Compound & Space group & Case & Theory & Calculated band gap [eV] \\
\hline
NbMoS4 & - & two-dimensional crystal, keeping the MoVS4 lattice & DFT (PBEsol) & 0.00 \\
AlB3As4 & P-43m & -4.5% biaxial strain in the (001) plane, other dimensions held & DFT (LDA) & 0.53 \\
Ni2Pd4Fe3Si3 & P-3m1 & keeping the Fe3Co4Ni2Si3 lattice & AM05 & 0.00 \\
ordered Sc0.8Al0.2N & Immm & (001)-plane biaxial strain: +4.5% & HSE03 & 1.01 \\
Sn5PbO6 & P4mm & (001)-plane biaxial strain: +3% & PBE0@PBE & 1.76 \\
ordered AlSb0.75As0.25 & P-43m & - & GW (G0W0@PBE) & 1.32 \\
ZnPd2Ti & P4/mmm & (001)-plane biaxial strain: +1% & DFT (PBEsol) & 0.00 \\
Co2Ni2SiGe & Pm & - & revPBE & 0.00 \\